First-principles data

In3GaSe4 in No. 8, Al on the In site (site 3 of 3), substituted fraction x = 1/12 by rVV10 (remark: doubtful: it relaxed to a cell whose proportions differ from the given one's by over 8%) => computed gap between filled and empty levels 0.076 eV
RuAl3 in No. 136, (001) slab, thickness t = 9.8 Å by PET-OMat-S (machine-learned potential) => surface energy 1.86 J/m2
Hg6ZnSe3Te4 in No. 8, neutral Te-site vacancy (site 1 of 4), 42-atom simulation cell by HISS => computed gap between filled and empty levels 0.141 eV
VNiGa in I4mm by HSE06 => computed band gap 0.00 eV
YSb4Te7 in P-3m1 by optB88-vdW => density of states within about 0.4 eV of the Fermi level 0.386 states/eV per atom
CaZn2Al2, (100) film, about 8 Å thick, with Si for the outermost Al by SOGGA => work function 3.90 eV
Y2ScZr3N6 in C2/m, neutral N vacancy (site 2 of 2), 36-atom cell, from the pure elements by r²SCAN => formation energy 4.11 eV
Sc2CF2 in P-3m1, Si substituting for C, 25% Si by rVV10 => computed widest gap near the Fermi level 0.278 eV, computed gap between filled and empty levels 0.278 eV
La3MnGaS7 in P63 by HSE12s (remark: not the ground state) => computed widest gap near the Fermi level 2.978 eV, computed gap between filled and empty levels 2.978 eV, largest spin moment on one atom 4.582 μB
SrCoGe2O6 in No. 15, (001) slab, thickness t = 10.5 Å by HSE06 => magnetic moment 0.30 μB/atom
Hf2ZrNi2Si3 in No. 12 by PET-OMat-S (machine-learned potential) => shear modulus (Hill average) 90.29 GPa, Young's modulus (Hill average) 228.2 GPa, Poisson's ratio (Hill average) 0.264
Fe2PtNi9 in Cmmm by PBEsol => density of states within about 0.4 eV of the Fermi level 1.097 states/eV per atom, spin polarisation near the Fermi level -50.01 %, largest spin moment on one atom 2.817 μB